Er3CuSiS7 (P63): theory against experiment

Density
- calculated, r²SCAN: 5.77 g/cm³
- calculated, r2SCAN+rVV10: 5.85 g/cm³
- measured: 5.785 g/cm³ (hexagonal, calculated from X-ray cell)